Compound; Symmetry; Theory; Result
Na₂PdS₂; Cmc2₁; DFT (r2SCAN); "me*[100] 0.30 m₀; electron effective mass along the c axis 1.6 m₀; electron m* (∥ b) 6.6 m₀"
RbO₃ (rubidium ozonide); P2₁; DFT (r2SCAN); "conduction-band effective mass along the [101] axis 8.9 m₀; electron m* (∥ b) 11 m₀; electron effective mass me* at 14° to [101̄] 16 m₀"